1. model 2 of SiO2 on polar 4H-SiC surfaces, Si atom (bonded to 1 F at 1.59 Å and 3 C at 1.86 to 1.87 Å; bonded to the added F; 0.8 Å into the 4H-SiC from the interface at the Si face (0001) of 4H-SiC) at a Si dangling bond (backed by three C) with added F (charge 0; 0.1 Å into the 4H-SiC from the interface at the Si face (0001) of 4H-SiC) in a stack: r2SCAN ΔSCF on HSE06 geometries (remark: atoms' shifts narrowly missed their lab check; one small model of the interface; the frozen core made Si's shifts 12% too large in test molecules) Si 2p binding energy shift with respect to the same atom without the defect 0.96 eV
2. gas-phase reaction Al(acac)3 + HF → AlF(acac)2 + Hacac, acac: acetylacetonato: ωB97M-V//PBE0-D3(BJ) (remark: not checked against measurements) ΔrH(298 K) 21.2 kJ mol⁻¹, ΔG (298 K, 1 bar) -1 kJ mol⁻¹, ΔG (500 K, 1 bar) -16 kJ mol⁻¹, ΔG (700 K, 1 bar) -31 kJ mol⁻¹
3. amorphous InGaZnO4 cooled from the melt at 3 K/ps, In atom (bonded to 5 O; to 6 O without the defect; 1.96 Å from the defect) at an O vacancy holding one H (charge -1; as H on metal; the missing O was bonded to 3 In; nearest metals In at 1.9 Å, In at 1.9 Å, In at 2.0 Å, Zn at 2.9 Å and Ga at 3.5 Å): LAK on r2SCAN geometries (remark: such values missed their lab check, which had only other elements; a learned potential made the glass; metals trap two of the electrons, and in HSE06 such forms are almost never as stable as charge +1; includes a lasting rearrangement of the glass) quadrupole coupling constant C_Q of ¹¹⁵In -136 MHz
4. beta-silicon nitride (No. 176), O atom occupying a N lattice site, 3-fold Si-coordinated N site, mean distance 1.74 Å, total magnetic moment 1 μB for q = -2 and 0 μB for q = -3, metastable configuration for q = -3: r2SCAN (remark: it has rearranged away from the named sites; one charge is never the lowest (negative U); such values missed their lab check) emission linewidth at 0 K for hole capture by the -3 charge state 0.61 eV